Calculated properties

Compound & Space group & Case & Method & Result \\
\hline
Zn₁₃Sb₁₀ & C2, no. 5 & temperature: 600, bands: hse06 & Boltzmann transport at a constant relaxation time (r²SCAN's bands fitted to HSE06's, with spin-orbit coupling) & thermopower of the undoped material at 600 K -155 μV K⁻¹ \\
WSi2 & C222 & - & Boltzmann transport at a constant relaxation time (r²SCAN's bands fitted to HSE06's, with spin-orbit coupling) & thermopower of the undoped material at 600 K -55 μV K⁻¹; inertial (conductivity) effective mass at 600 K with 10²⁰ electrons/cm³ 0.31 m0; thermopower at 600 K for electron doping of 10²⁰ cm⁻³ within the constant scattering time approximation -79 μV K⁻¹; p-type conductivity mass at 600 K and a doping level of 10²⁰ cm⁻³ 0.56 m0; CRTA Seebeck coefficient α at a p-type carrier density of 10²⁰ cm⁻³ and 600 K 8 μV K⁻¹; n-type Nv*K* at 600 K and a carrier density of 10²⁰ cm⁻³ 2.9 \\
Bi2Te3 & Fddd & temperature: 600, bands: hse06 & Boltzmann transport at a constant relaxation time (r²SCAN's bands fitted to HSE06's, with spin-orbit coupling) & thermopower of the undoped material at 600 K -302 μV K⁻¹ \\
Cs4Zn6Ga4SnBi12 & I-43m & temperature: 600, bands: hse06 & Boltzmann transport at a constant relaxation time (r²SCAN's bands fitted to HSE06's, with spin-orbit coupling) & thermopower of the undoped material at 600 K 22 μV K⁻¹ \\
SnBi₄Pb₆Te₁₁Se₂ & P1̄, no. 2 & temperature: 600, bands: hse06 & Boltzmann transport at a constant relaxation time (r²SCAN's bands fitted to HSE06's, with spin-orbit coupling) & thermopower of the undoped material at 600 K -243 μV K⁻¹ \\
HgGeS & P2₁/m, no. 11 & temperature: 600, bands: hse06 & Boltzmann transport at a constant relaxation time (r²SCAN's bands fitted to HSE06's, with spin-orbit coupling) & thermopower of the undoped material at 600 K 23 μV K⁻¹ \\
AgGe₂SbTe₄ & R3̄m, no. 166 & temperature: 600, bands: hse06 & Boltzmann transport at a constant relaxation time (r²SCAN's bands fitted to HSE06's, with spin-orbit coupling) & thermopower of the undoped material at 600 K -7 μV K⁻¹ \\
NaCl-type lanthanum mononitride & - & temperature: 600, bands: hse06 & Boltzmann transport at a constant relaxation time (r²SCAN's bands fitted to HSE06's, with spin-orbit coupling) & thermopower of the undoped material at 600 K -257 μV K⁻¹ \\
LuBi & P-6m2 & - & Boltzmann transport at a constant relaxation time (r²SCAN's bands fitted to HSE06's, with spin-orbit coupling) & thermopower of the undoped material at 600 K 23 μV K⁻¹; inertial (conductivity) effective mass at 600 K with 10²⁰ electrons/cm³ 0.36 m0; thermopower at 600 K for electron doping of 10²⁰ cm⁻³ within the constant scattering time approximation 2 μV K⁻¹; p-type conductivity mass at 600 K and a doping level of 10²⁰ cm⁻³ 0.17 m0; CRTA Seebeck coefficient α at a p-type carrier density of 10²⁰ cm⁻³ and 600 K 40 μV K⁻¹; n-type Nv*K* at 600 K and a carrier density of 10²⁰ cm⁻³ 11.5 \\
Co₂Ti₂ScSb₃ & Pmn2₁, no. 31 & temperature: 600, bands: hse06 & Boltzmann transport at a constant relaxation time (r²SCAN's bands fitted to HSE06's, with spin-orbit coupling) & thermopower of the undoped material at 600 K 40 μV K⁻¹ \\
Ru₂GeSi & P2₁, no. 4 & temperature: 600, bands: hse06 & Boltzmann transport at a constant relaxation time (r²SCAN's bands fitted to HSE06's, with spin-orbit coupling) & thermopower of the undoped material at 600 K 33 μV K⁻¹ \\
PtSeS & P3m1 & temperature: 600, bands: hse06 & Boltzmann transport at a constant relaxation time (r²SCAN's bands fitted to HSE06's, with spin-orbit coupling) & thermopower of the undoped material at 600 K -217 μV K⁻¹ \\